Compound & Space group & Theory & Result \\
\hline
Ba2Sc2Sb2S & I4/mmm & r²SCAN+rVV10 & imaginary part of the dielectric constant due to interband transitions at 0.5 eV 26; imaginary part of the dielectric constant due to interband transitions at 0.75 eV 13; imaginary part of the dielectric constant due to interband transitions at 1 eV 7.6; imaginary part of the dielectric constant due to interband transitions at 1.25 eV 5.1; imaginary part of the dielectric constant due to interband transitions at 1.5 eV 5.3; imaginary part of the dielectric constant due to interband transitions at 2 eV 8.4 \\
Ta5Ge3B & P6_3/mcm, hexagonal & r²SCAN & imaginary part of the dielectric constant due to interband transitions at 0.5 eV 65; imaginary part of the dielectric constant due to interband transitions at 0.75 eV 57; imaginary part of the dielectric constant due to interband transitions at 1 eV 44; imaginary part of the dielectric constant due to interband transitions at 1.25 eV 34; imaginary part of the dielectric constant due to interband transitions at 1.5 eV 29; imaginary part of the dielectric constant due to interband transitions at 2 eV 22 \\
Nb2PdAu & P4/mmm, tetragonal & r²SCAN & imaginary part of the dielectric constant due to interband transitions at 3 eV 14; imaginary part of the dielectric constant due to interband transitions at 5 eV 8.4 \\
rock-salt ZnSe & - & r²SCAN & imaginary part of the dielectric constant due to interband transitions at 0.5 eV 0.00; imaginary part of the dielectric constant due to interband transitions at 0.75 eV 0.00; imaginary part of the dielectric constant due to interband transitions at 1 eV 0.00; imaginary part of the dielectric constant due to interband transitions at 1.25 eV 0.00; imaginary part of the dielectric constant due to interband transitions at 1.5 eV 0.00; imaginary part of the dielectric constant due to interband transitions at 2 eV 0.04 \\
NiCuZn & I4mm, tetragonal & r²SCAN & imaginary part of the dielectric constant due to interband transitions at 3 eV 9.9; imaginary part of the dielectric constant due to interband transitions at 5 eV 6.9 \\
Y2InGa2 & P4/mbm, tetragonal & r²SCAN & imaginary part of the dielectric constant due to interband transitions at 0.5 eV 33; imaginary part of the dielectric constant due to interband transitions at 0.75 eV 29; imaginary part of the dielectric constant due to interband transitions at 1 eV 36; imaginary part of the dielectric constant due to interband transitions at 1.25 eV 28; imaginary part of the dielectric constant due to interband transitions at 1.5 eV 21; imaginary part of the dielectric constant due to interband transitions at 2 eV 19 \\
CaPd & Cmcm & r²SCAN & imaginary part of the dielectric constant due to interband transitions at 3 eV 7.2; imaginary part of the dielectric constant due to interband transitions at 5 eV 4.3 \\
TaNiIr & P6_3/mmc, hexagonal & r²SCAN & imaginary part of the dielectric constant due to interband transitions at 3 eV 25; imaginary part of the dielectric constant due to interband transitions at 5 eV 13 \\
BaCu2Si3 & Cmcm, orthorhombic & r²SCAN & imaginary part of the dielectric constant due to interband transitions at 0.5 eV 33; imaginary part of the dielectric constant due to interband transitions at 0.75 eV 23; imaginary part of the dielectric constant due to interband transitions at 1 eV 18; imaginary part of the dielectric constant due to interband transitions at 1.25 eV 22; imaginary part of the dielectric constant due to interband transitions at 1.5 eV 25; imaginary part of the dielectric constant due to interband transitions at 2 eV 17 \\
Pd3Te4 & R-3m, rhombohedral & r²SCAN+rVV10 & imaginary part of the dielectric constant due to interband transitions at 0.5 eV 69; imaginary part of the dielectric constant due to interband transitions at 0.75 eV 73; imaginary part of the dielectric constant due to interband transitions at 1 eV 60; imaginary part of the dielectric constant due to interband transitions at 1.25 eV 46; imaginary part of the dielectric constant due to interband transitions at 1.5 eV 35; imaginary part of the dielectric constant due to interband transitions at 2 eV 16 \\
YbSn & P4/mmm, tetragonal & r²SCAN & imaginary part of the dielectric constant due to interband transitions at 0.5 eV 50; imaginary part of the dielectric constant due to interband transitions at 0.75 eV 50; imaginary part of the dielectric constant due to interband transitions at 1 eV 53; imaginary part of the dielectric constant due to interband transitions at 1.25 eV 24; imaginary part of the dielectric constant due to interband transitions at 1.5 eV 17; imaginary part of the dielectric constant due to interband transitions at 2 eV 13 \\
SrYPt4 & F-43m, cubic & r²SCAN & imaginary part of the dielectric constant due to interband transitions at 0.5 eV 37; imaginary part of the dielectric constant due to interband transitions at 0.75 eV 37; imaginary part of the dielectric constant due to interband transitions at 1 eV 43; imaginary part of the dielectric constant due to interband transitions at 1.25 eV 25; imaginary part of the dielectric constant due to interband transitions at 1.5 eV 26; imaginary part of the dielectric constant due to interband transitions at 2 eV 22 \\
LaCuBi2 & P4/nmm, tetragonal & r²SCAN+rVV10 & imaginary part of the dielectric constant due to interband transitions at 0.5 eV 43; imaginary part of the dielectric constant due to interband transitions at 0.75 eV 17; imaginary part of the dielectric constant due to interband transitions at 1 eV 12; imaginary part of the dielectric constant due to interband transitions at 1.25 eV 11; imaginary part of the dielectric constant due to interband transitions at 1.5 eV 13; imaginary part of the dielectric constant due to interband transitions at 2 eV 18 \\
ordered Hf0.75Zr0.25C & Pm-3m, cubic & r²SCAN & imaginary part of the dielectric constant due to interband transitions at 0.5 eV 27; imaginary part of the dielectric constant due to interband transitions at 0.75 eV 30; imaginary part of the dielectric constant due to interband transitions at 1 eV 25; imaginary part of the dielectric constant due to interband transitions at 1.25 eV 20; imaginary part of the dielectric constant due to interband transitions at 1.5 eV 17; imaginary part of the dielectric constant due to interband transitions at 2 eV 14 \\
C14 Ta2Ni3Si & - & r²SCAN & imaginary part of the dielectric constant due to interband transitions at 3 eV 17; imaginary part of the dielectric constant due to interband transitions at 5 eV 10 \\
CaCo2SiC & Cmcm, orthorhombic & r²SCAN & imaginary part of the dielectric constant due to interband transitions at 3 eV 13; imaginary part of the dielectric constant due to interband transitions at 5 eV 5.2 \\
Co5B2P & I4/mcm, tetragonal & r²SCAN & imaginary part of the dielectric constant due to interband transitions at 0.5 eV 51; imaginary part of the dielectric constant due to interband transitions at 0.75 eV 46; imaginary part of the dielectric constant due to interband transitions at 1 eV 43; imaginary part of the dielectric constant due to interband transitions at 1.25 eV 33; imaginary part of the dielectric constant due to interband transitions at 1.5 eV 27; imaginary part of the dielectric constant due to interband transitions at 2 eV 20 \\
YCoGa6 & P4/mmm, tetragonal & r²SCAN & imaginary part of the dielectric constant due to interband transitions at 3 eV 21; imaginary part of the dielectric constant due to interband transitions at 5 eV 9.3 \\
SrLaIn & Pnma, orthorhombic & r²SCAN & imaginary part of the dielectric constant due to interband transitions at 3 eV 9.2; imaginary part of the dielectric constant due to interband transitions at 5 eV 5.6 \\
AgIn4SnSe8 & R3m, rhombohedral & r²SCAN+rVV10 & imaginary part of the dielectric constant due to interband transitions at 3 eV 5.9; imaginary part of the dielectric constant due to interband transitions at 5 eV 10 \\
ZrTiCo & P4/nmm, tetragonal & r²SCAN & imaginary part of the dielectric constant due to interband transitions at 3 eV 25; imaginary part of the dielectric constant due to interband transitions at 5 eV 9.0 \\
VCo8 & I4/mmm, tetragonal & r²SCAN & imaginary part of the dielectric constant due to interband transitions at 3 eV 23; imaginary part of the dielectric constant due to interband transitions at 5 eV 4.9 \\
Lu5Si3C & P63/mcm & r²SCAN & imaginary part of the dielectric constant due to interband transitions at 0.5 eV 35; imaginary part of the dielectric constant due to interband transitions at 0.75 eV 21; imaginary part of the dielectric constant due to interband transitions at 1 eV 21; imaginary part of the dielectric constant due to interband transitions at 1.25 eV 30; imaginary part of the dielectric constant due to interband transitions at 1.5 eV 18; imaginary part of the dielectric constant due to interband transitions at 2 eV 13 \\
La5Ni6 & Cmmm, orthorhombic & r²SCAN & imaginary part of the dielectric constant due to interband transitions at 0.5 eV 62; imaginary part of the dielectric constant due to interband transitions at 0.75 eV 38; imaginary part of the dielectric constant due to interband transitions at 1 eV 33; imaginary part of the dielectric constant due to interband transitions at 1.25 eV 29; imaginary part of the dielectric constant due to interband transitions at 1.5 eV 29; imaginary part of the dielectric constant due to interband transitions at 2 eV 25 \\